Crystal & Space group & System & Method & Remark & Result \\
\hline
oxygen interstitial (O_i) in a-In-Ga-Zn-O with In:Ga:Zn = 1:2:1 & - & at a site where it rests at charge 0 as a peroxide ion, with O bonded to Zn at 2.03 Å, In at 2.17 Å, and O bonded to In at 2.18 Å, In at 2.25 Å, In at 2.52 Å, Fermi level at the conduction band minimum, against ½O2 & DD-PBE0 & a learned potential made the glass; not checked against measurements, and a related check on crystals missed; a single hole may be bound too weakly; one site in one model & E_f (q = -1) -0.98 eV \\
Ir-on-Ir(111) thermal ALD recipe (pulse 1: Ir(MeCp)(1,5-cyclooctadiene), pulse 2: O2, pulse 3: CH3OH) & - & doses: 10 Pa for 2 s then 100 Pa for 10 s then 100 Pa for 10 s, with 5 s purges, cod: 1,5-cyclooctadiene & a mean-field microkinetic model on RPBE//rev-vdW-DF2 (worse than guessing on published processes) & this model missed its lab check; the model has no sink for the precursor's carbon, so any that stays limits growth; etching; that may be false, as this functional puts deposition too far uphill; etching may be this functional's error & net areal density of Ir atoms added per cycle at 100 °C -40 atoms/nm²; net areal density of Ir atoms added per cycle at 200 °C -1300 atoms/nm²; net areal density of Ir atoms added per cycle at 300 °C -12000 atoms/nm²; net areal density of Ir atoms added per cycle at 400 °C -49000 atoms/nm² \\
amorphous 1:3:6 indium-gallium-zinc oxide & - & Zn atom (bonded to 4 O; 2.64 Å from the defect) at interstitial H (charge +1; as a hydroxyl; nearest metals Zn at 2.4 Å, Zn at 2.5 Å, Zn at 2.5 Å, Zn at 2.6 Å and Ga at 2.8 Å) & LAK on r²SCAN geometries & such values missed their lab check; a learned potential made the glass & ⁶⁷Zn quadrupolar coupling constant C_Q 28.8 MHz \\
a-SiO2 functionalized with OH at 4.1 groups/nm² & - & surface O atom (bonded to Si, and to Hf of the adsorbate; 0.6 Å below the adsorbate-free surface's top heavy atom) beside reacted HfCp(NMe2)3 (turned into C11H24HfN3 (with H from the slab, on O)), coverage 0.69 per nm² & r²SCAN ΔSCF on r²SCAN+rVV10 geometries & its lab check passed, but had no case like this; one small patch, and a learned potential made the glass; the surface is metastable, as it has a lower form; other products may be lower & O 1s binding energy (referenced to the vacuum level of the adsorbate-free surface, calibrated to one measured line) 536.29 eV; O 1s CLS relative to the substrate component -1.91 eV; initial-state component of the O 1s binding energy shift with respect to the substrate line -1.25 eV; relaxation contribution to the O 1s chemical shift with respect to the substrate peak -0.66 eV \\
diamond-cubic Ge & Fd-3m & Mn_Ge center & r2SCAN meta-GGA & - & unpaired-electron count n_unp at a net charge of 0 3; unpaired-electron count n_unp at a net charge of -1 4; Mn local moment for q = 0 (PAW sphere) 3.67 Bohr magnetons; Mn local moment for q = -1 (PAW sphere) 3.82 Bohr magnetons \\
wurtzite GaN & - & Al_Ga center, charge 0, atom: N with 1 Al at 1.89 Å and 3 Ga at 1.96 Å, 1.9 Å from the defect & r2SCAN meta-GGA & - & ground-state partial charge on nitrogen from Bader analysis -1.81 e; change in N Bader charge relative to the perfect crystal -0.20 e \\
GaBrI⁻ formation by gas-phase elimination of atomic Br from GaBr2I⁻ & - & - & ωB97M-V//ωB97X-D3(BJ) & not checked against measurements & energy of dissociation at 0 K 2.25 eV \\
4H-SiC & P63mc & Au on C's site, on the 2b site with 4 Si neighbours at a mean 1.88 Å & HSE06 hybrid DFT & spin-orbit coupling matters here, and is left out; less sure for a partly filled d or f shell; the host's gap may be too narrow & ε(0/−) − E_v 2.80 eV; E_c − ε(0/−) 0.34 eV \\
2H-MoS2 & P63/mmc & Fe_Mo center & DD-RSH-CAM & this method missed its lab check & most positive stable charge state 0.00 e; lowest charge state that is stable -2 e \\
one zinc atom incorporated at the ruthenium lattice site 2.2 Å below the ruthenium/silicon-terminated (110) surface of RuSi with the CsCl-type structure & - & - & BEEF-vdW on rescaled rev-vdW-DF2 geometries & the same calculation in rev-vdW-DF2 missed its lab check on pure metals & substitution energy of Zn for Ru relative to bulk Zn and bulk Ru 2.19 eV; seg. energy (ref. like site at depth 4.2 Å, negative favors this site) -0.68 eV \\
one N atom replacing one O atom in a-Ga2O3 & - & mean over sites & r2SCAN meta-GGA & a learned potential made the glass; not checked against measurements, and a related check on crystals missed & V_O filling energy per ½N2 (charge 0 vacant, -1 occupied, ε_F at the CBM, negative if energy is released) -0.68 eV; V_O filling energy per ½N2 (charge +2 vacant, -1 occupied, ε_F at the CBM, negative if energy is released) -1.79 eV \\
non-crystalline HfF4 & - & reaction Hf(NH3)2* + 4 F* → Hf vacancy + HfF4(NH3)2(g) at a top Hf atom (originally bonded to 6 F), 1.39 nm² cell & r²SCAN+rVV10 & not checked against measurements; one site of one small amorphous model & ΔE_des of the etch product 3.87 eV \\
the reaction CH2NH* → CHNH* + H* on Si-terminated Mo5Si3(110) & - & - & rev-vdW-DF2 & - & d(C–H) at the transition state for the bond being cleaved 1.67 angstrom; absolute value of the transition-state imaginary frequency, frozen slab 592 cm-1; net atomic Bader charges summed over the adsorbate in the transition state -1.11 e; zero-point energy correction to the forward activation energy -0.15 eV \\
the gas-phase dissociation SnF4⁻ → SnF3 + F⁻ & - & - & ωB97M-V//ωB97X-D3(BJ) & not checked against measurements & energy of dissociation at 0 K 3.65 eV \\
a-HfO2/a-SiO2 stack & - & Si atom (bonded to 4 O at 1.61 to 1.64 Å; 5.6 Å from the defect's centre; 5.3 Å into the amorphous SiO2 from the interface) at interstitial H (charge -1; 3.0 Å into the amorphous SiO2 from the interface) in a stack & HSE06 ΔSCF & atoms' shifts narrowly missed their lab check; one small model of the interface; includes a wider rearrangement of the stack; the frozen core made Si's shifts 12% too large in test molecules & ΔE_B(Si 2p) referenced to the average line position inside the a-SiO2 layer without the defect 0.03 eV \\
gas-phase reaction GeH3(NHMe) → GeH3 + NHMe & - & - & a collision-limit estimate on CCSD(T)//PBE0-D3(BJ) & not checked against measurements & upper bound on log10(k∞/s⁻¹) at 200 °C -17.4; upper bound on log10(k∞/s⁻¹) at 300 °C -11.2; upper bound on log10(k∞/s⁻¹) at 400 °C -6.9 \\
one Fe atom on free-standing pristine monolayer 1H-MoS2 & - & - & rev-vdW-DF2 on r²SCAN+rVV10 geometries & not checked against measurements & permeation barrier across the sheet, referenced to the landing site 2.13 eV \\
N2H4 adsorbed on Ru(0001) precovered with 0.6 cymene per nm² & - & 1.59 nm² cell, cymene: p-cymene & rev-vdW-DF2 & - & net charge of the adsorbed species by Bader analysis 0.14 e; ΔWF on adsorption -0.63 eV; highest-frequency harmonic mode of the adsorbate 3349 cm-1 \\
slab of Si0.5Ge0.5(100) with OH and H bonded to the Si and Ge atoms of each dimer, respectively, on alternating sides of the row & - & etch step (*Ge)(*GeH)(*Si)Si(OH) + HF(g) + HF(g) → (*GeH)(*Si)SiF(OH) + *GeH + HF(g) (HF breaking the Si-Ge back bond, with a second HF as the proton's relay), at the Si that starts bonded to O at 1.66, Si at 2.36, Ge at 2.39 and Ge at 2.47 Å, whose 2.39 Å bond breaks, 1.22 nm² cell & RPBE//r²SCAN+rVV10 & r2SCAN+rVV10 missed its lab check on barriers; one random arrangement of the alloy & activation energy from the adsorbed state 1.56 eV; E(TS) − E(separated reactants) 0.87 eV; E_a,rev (from adsorbed products) 1.15 eV \\
otherwise H-passivated Si(110) surface & - & reaction SbH3(g) → SbH2* + H* (dissociative adsorption) at two bonded surface atoms (bare Si and bare Si), 1.25 nm² cell & r²SCAN+rVV10 & not checked against measurements & adsorption energy before reaction, E(adsorbed) − E(separated) -0.53 eV; ΔE_rxn from the separated reactants to the product -2.78 eV \\
F-covered Rh(111) (9.1 F atoms per nm² on the terrace) & - & etch step *RhF + *F → RhF2(g) (the Rh is an adatom, and takes F from the terrace), 0.99 nm² cell & r²SCAN+rVV10 & another form of the site takes a further ligand with no barrier; r2SCAN+rVV10's magnetism here may be an artefact & ΔZPE‡ -0.01 eV \\
interstitial H segregated to the tetragonal MoSi2(110)/TiN(111) interface with N termination of the TiN & - & most stable interstitial site, one solute atom per 0.71 nm², matched at 4:9 surface cells, rotated by 0.1°, TiN strained by 0.9% and 0.6% & r2SCAN meta-GGA & not checked against measurements; an idealized interface, with no sites tried inside the TiN & energy of the segregated solute minus that of the solute at an interstitial site in bulk MoSi2 -1.39 eV \\
NbOI2-type monolayer NbOI2 & - & at +2% strain along the metal-oxygen chain axis with the other axis held, relaxed from a polar start & GGA-PBEsol & the same calculation in r2SCAN+rVV10 missed its lab check & polar displacement of the metals along the metal-oxygen chain axis 0.146 Å \\
m-HfO2 (-113) twin boundary & - & - & HSE06 hybrid DFT & from thin grains and few k-points, so it can be tenths of an eV off; may depend on the cell's size & computed electronic band gap 5.57 eV; highest occupied level minus bulk valence band maximum 0.24 eV; lowest empty level relative to the bottom of the bulk conduction band 0.13 eV \\